Calculated properties

Compound, Case, Functional, Remark, Nuclear quadrupole coupling constant C_Q of ⁶⁷Zn [MHz]
amorphous-phase InGaZnO4, "Zn atom (bonded to 5 O; to 4 O without the defect; 3.49 Å from the defect) at interstitial H (charge +1; as a hydroxyl; nearest metals Zn at 2.5 Å, Zn at 2.5 Å, In at 2.6 Å, Zn at 2.7 Å and Ga at 3.1 Å)", HSE06 on r2SCAN geometries, such values missed their lab check; a learned potential made the glass; includes a lasting rearrangement of the glass, 23.2